Simulation summary

A Ta atom (bonded to 5 O, and to O of the surface) of intact adsorbed Ta(OMe)5 on α-cristobalite SiO2(101) surface with 4.9 single silanol groups per nm² (adsorbed at a surface density of 0.61 × 10¹⁴ per cm²) was studied in HSE06 ΔSCF on r²SCAN+rVV10 geometries (remark: its lab check passed, but had no case like this; its calibration, in a metal, may not carry over; less sure for a transition metal in a compound), where its core-level Ta 4f7/2 binding energy (from the vacuum level of the adsorbate-free surface, calibrated to one measured line) equals 31.45 eV.

the dissociation of adsorbed (CH3)2NNH2 into adsorbed CH3N(CH2)NH2 and H on Cl-precovered Rh(111) (6.0 Cl atoms per nm²) (in-plane cell area 1.01 nm²) was studied in harmonic transition-state theory on RPBE//rev-vdW-DF2 (remark: any barrier to entering the layer is left out; may be too fast, as any rise to the separated fragments isn't counted), where its log10 of the reaction probability per collision from the gas (300 °C, if the layer doesn't block it) equals -12.9.

Within r2SCAN, a Zn atom (bonded to 5 O at 1.96 to 2.49 Å) in a-In-Zn-O (cation ratio In:Zn = 1:2) (defect-free, melt-quenched sample 3) (remark: such values missed their lab check; a learned potential made the glass) is found to have a quadrupole coupling C_Q of ⁶⁷Zn of -11.5 MHz and a field-gradient asymmetry η of 0.67.

A Cl atom (bonded to Mo, and to Ga of the surface; one of 2 alike) of intact adsorbed MoO2Cl2 on bare β-Ga2O3(010) (coverage 0.73 per nm²) was studied in PBEsol ΔSCF on r²SCAN+rVV10 geometries (remark: not checked against measurements; the surface is metastable, as it has a lower form; at best metastable, as a reacted form is lower), where its core-level Cl 2p3/2 binding-energy shift (relative to Cl bonded to Mo in gaseous MoO2Cl2) equals -1.92 eV.

Within HSE06, N on O's site near the interface of Al2O3 on Al0.25Ga0.75N(0001) (1.0 Å into the amorphous Al2O3 from interface 1, the Ga face, (0001), of Al0.25Ga0.75N against Al2O3, at a site bonded to 2 Al + 1 Ga) (remark: one site in one model; this method missed its lab check) is found to have an isotropic N-14 hyperfine coupling of the atom with the most spin (charge state +4) of 56.7 MHz.

Within PBEsol, wurtzite AlN co-doped with Zn (8.33% of cation sites) and Zr (8.33% of cation sites) ((0001)-oriented film at +1% biaxial strain, single Al40Zn4Zr4N48 special quasirandom structure, lowest unconstrained polarization-switching path found for 48 formula units) (remark: not checked against measurements) is found to have a switching barrier of 77.3 meV per formula unit.

Within r²SCAN on HSE06 geometries, a N interstitial defect adjacent to a Sn dopant on a Hf site in monoclinic HfO2 (P2_1/c) (charge 0, spin 1/2, about C1 symmetry, nucleus: O with 3 Hf at 2.09 to 2.18 Å, 2.59 Å from the atom with the most spin) (remark: in a test radical the isotropic part was over 25% off the all-electron value) is found to have an isotropic ¹⁷O hyperfine coupling a of -9.38 MHz and an axial ¹⁷O hyperfine coupling b (A∥ = a + 2b) of -4.78 MHz.

The recoil ejection of Zn(SH) from the surface of zinc-blende ZnS(110), with one H2S for each top Zn, a third of them split into SH and H (kick along the outward normal to the group Zn(SH) as a whole, which has 3 Zn-S bonds to the surface and whose Zn lies 2.71 Å below the highest atom, 1.22 nm² cell at 0 K) was studied in HSE06 on r²SCAN geometries (remark: not checked against measurements), where its frozen-atom removal energy (to take neutral Zn(SH) far away with every atom frozen) equals 4.99 eV.

Within r2SCAN, an O atom (bonded to 3 In; to 3 In and 1 Zn without the defect; 2.98 Å from the defect) at an O vacancy with one H 2.2 Å away (charge -1; as H on metal; the missing O was bonded to 2 In and 1 Zn; the metals nearest to the vacant site are In at 1.6 Å, In at 1.8 Å, Zn at 2.3 Å, In at 3.2 Å and In at 3.3 Å) in amorphous In-Zn oxide (In:Zn = 1:1) (remark: not checked against measurements; a learned potential made the glass; the structure isn't a minimum in HSE06; it may ionize in a larger cell; metals trap two of the electrons, and in HSE06 such forms are almost never as stable as charge +1; without the cell's charged background, about 0.2 eV higher per unit of positive charge; with the core hole its sign may differ) is found to have an initial-state O 1s binding-energy shift (relative to its element's mean in the defect-free film) of -0.15 eV and an initial-state O 1s binding-energy shift (relative to the same atom without the defect) of -0.27 eV.

Within binary-encounter-Bethe (BEB) theory on G0W0 levels//ωB97X-D3(BJ), gaseous W(CO)(NH3) (name: ammine(carbonyl)tungsten) (remark: not checked against measurements) is found to have a total electron-impact ionization cross section at 50 eV of 15.3 Å², a total electron-impact ionization cross section at 70 eV of 15.4 Å², a total electron-impact ionization cross section at 100 eV of 14.5 Å², a total electron-impact ionization cross section at 200 eV of 11.2 Å², a total electron-impact ionization cross section at 500 eV of 6.51 Å² and a total electron-impact ionization cross section at 1000 eV of 3.93 Å².

Within ωB97M-V/SMD//B3LYP-D4, the aqueous reaction Zr(OSiH3)2(OH)-OSiH3 + F⁻ (Zr–O cleavage, Zr silicate cluster model) (plus 3 explicit H2O, etchant conc. 1 M, route beginning with attachment of the incoming group to the metal) (remark: this method missed its lab check; includes the metal's uptake of water; the metal may hold too few waters; forms with a further bridge, which can be much lower, were left out) is found to have a Gibbs energy of the reactant complex relative to the separated reactants (25 °C) of -21.7 kJ/mol, a Gibbs energy of the first transition state relative to the separated reactants (Zr-F forms, 25 °C) of 7.4 kJ/mol, a Gibbs energy of the first intermediate relative to the separated reactants (with the bond whole and a new group other than water on the metal, 25 °C) of -56.4 kJ/mol, a Gibbs energy of the second transition state relative to the separated reactants (2 H transfers, 25 °C) of -15.2 kJ/mol, a Gibbs energy of the second intermediate relative to the separated reactants (with the bond whole and a new group other than water on the metal, 25 °C) of -27.3 kJ/mol and a Gibbs energy of the third transition state relative to the separated reactants (Zr-O breaks, 25 °C) of -3.0 kJ/mol.

Within RPBE + harmonic transition-state theory on rescaled r²SCAN geometries and vibrations, diffusion of interstitial N in TaSi2 (P6_222) (1 bar N2 atmosphere, fastest transport direction, lying in the (001) plane, ideal dilute solution assumed, compound formation excluded) (remark: not checked against measurements; a lower path may have been missed) is found to have a log10 of the permeability in atoms/(m s) (100 °C) of -21.5, a log10 of the permeability in atoms/(m s) (400 °C) of -4.1 and a log10 of the permeability in atoms/(m s) (800 °C) of 4.1.

Within ωB97M-V//ωB97X-D3(BJ), the gas-phase ligand exchange TaH3Cp2 + Al(CH3)3 → TaH2(CH3)Cp2 + AlH(CH3)2 (remark: not checked against measurements) is found to have an activation enthalpy at 298 K (from separated reactants, singlet path) of 112.2 kJ/mol.

Al on In's site with added F near the interface of amorphous HfO2 on amorphous In2O3 (3.0 Å into the amorphous In2O3 from interface 1) was studied in HSE06 (remark: one site in one model; a metastable level; the glass itself may hold the carrier; involves a charge at which the stack's own anions bond to each other; this method missed its lab check), where its transition level above valence band of amorphous In2O3 (+1/0) equals 1.83 eV.

An O atom (neighbours Ga at 1.87 Å (which has 4 O), Zn at 1.96 Å (4 O), Zn at 2.03 Å (4 O), Zn at 2.12 Å (4 O); 2.69 Å from the defect) at an O vacancy (charge +2; the missing O was bonded to 1 Ga and 2 Zn; nearest metals Zn at 2.3 Å, Zn at 2.6 Å, Ga at 2.9 Å, Zn at 3.1 Å and Zn at 3.1 Å) in a-Ga-Zn-O (cation ratio Ga:Zn = 1:2) was studied in r²SCAN with half a core hole (remark: such values missed their lab check; a learned potential made the glass), where its shift of the onset of the O K-edge absorption (relative to the same atom without the defect) equals 0.23 eV and its shift of the centroid of the O K-edge absorption (relative to the same atom without the defect) equals 0.02 eV.

Within HSE06+rVV10 on r²SCAN+rVV10 geometries, GaS monolayer, free-standing, with one top-side S point vacancy and one Zn atom (remark: the same calculation in r2SCAN+rVV10 missed its lab check; may not be converged; a lower state that displaces an atom of the sheet isn't counted) is found to have a binding energy (at its deepest site, against the free atom, positive if bound) of 0.21 eV and an energy relative to an adatom on the pristine sheet (at its deepest site) of -0.07 eV.